Simulation summary

We ran r2SCAN meta-GGA on LaPdIn in P-62m and found that its width of the hyperbolic region is 0.00 eV and its average interband ε₂ between 800 and 2500 nm is 30.
When Y2Ru3Zn in R-3m is calculated with r2SCAN meta-GGA, the net magnetization is 0.29 μB/atom.
When Sr6NiAg in P-31c is calculated with r2SCAN meta-GGA, the net magnetization is 0.01 μB/atom.
We ran r2SCAN+U+rVV10 on KNa2VBr6 in R3 and found that its E_VBM − E_VBM(opposite spin) is 0.40 eV and its E_CBM(opposite spin) − E_CBM is 1.26 eV.